Calculated properties

LAK on r2SCAN geometries run on amorphous InZnO_x (In/Zn = 1/2), In atom (neighbours O at 2.06, 2.08, 2.14, 2.22 and 2.25 Å; nearest metal Zn at 2.97 Å; 4.18 Å from the defect) at an O vacancy (charge +1; the missing O was bonded to 1 In and 2 Zn; nearest metals Zn at 1.9 Å, Zn at 1.9 Å, In at 2.1 Å, Zn at 3.3 Å and Zn at 3.4 Å) (remark: a learned potential made the glass; this form is never the stable one in HSE06) finished: net s spin on the atom (in its PAW sphere) = 0.000 electrons, net p spin on the atom (in its PAW sphere) = 0.000 electrons, net d spin on the atom (in its PAW sphere) = 0.000 electrons
HSE06 run on bixbyite In2O3, Bi_{In} center, 6-fold O-coordinated In site, mean distance 2.19 Å, total magnetic moment 0 μB for q = +2 and 1 μB for q = +1, metastable configuration for q = +2 (remark: such energies were too low in their lab check) finished: vertical photoionization energy (electron release from charge +1) = 1.88 eV
B3LYP-D4/C-PCM with no outer waters run on [AgI(H2O)] (solvent: water), linear structure, 2S + 1 = 1 finished: O-H bond length of the most positive H = 0.972 Å, zero-point energy = 64.4 kJ/mol, coordination number of Ag = 2
r2SCAN+rVV10 run on a free-standing (01-12) film of 8 cation layers cut from α (corundum, R-3c) Al2O3, indexed on a 4.8 × 4.8 × 13.0 Å cell, at +2% biaxial strain, bare (remark: this method missed its lab check) finished: change from the bulk in the spacing between cation layers 1 and 2 (counted from the surface, mean of both faces) = -10.1 %, change from the bulk in the spacing between cation layers 2 and 3 (counted from the surface, mean of both faces) = 3.2 %, change from the bulk in the spacing between cation layers 3 and 4 (counted from the surface, mean of both faces) = -1.3 %, change from the bulk in the spacing between cation layers 4 and 5 (counted from the surface, mean of both faces) = 0.3 %
rev-vdW-DF2 run on atomic H adsorbed on Mo(110) precovered with 10.7 Si per nm², 1.12 nm² cell (remark: this method missed its lab check on clean surfaces) finished: formation energy (against H2(g)) = -0.48 eV, change in adsorption energy from the clean surface (positive if weaker) = 0.23 eV
ωB97X-D3(BJ) run on gas-phase oxidative addition Ru(Me-amd)2(CO) + NH3 → RuH(Me-amd)2(NH2)(CO), Me-amd: N,N'-dimethylacetamidinate (remark: a species has a lower, rearranged form) finished: Hirshfeld charge on the Ru in the product = 0.51 e
ωB97M-V//r2SCAN+rVV10 run on amorphous TiO2 with 4.1 OH per nm², bis(acetylacetonato)dioxomolybdenum adsorbed, 1.46 nm² cell (remark: not checked against measurements; a lower, reacted state exists; one patch of a glass that a learned potential made) finished: molecular adsorption energy (negative if bound) = -1.71 eV
RPBE run on interstitial F at the metastable form of the coincidence interface of Al-terminated θ-CuAl2(001) with Ta-terminated WC-type TaN(0001), one solute atom per 1.08 nm², with TaN strained 0.1% and -3.7% to fit a 3:15 surface-cell match at 15° rotation (remark: not checked against measurements; an idealized interface, with no sites tried inside the TaN; the clean interface may be only metastable) finished: segregation energy from an interstitial site in bulk CuAl2 (negative if bound) (most stable site) = -0.74 eV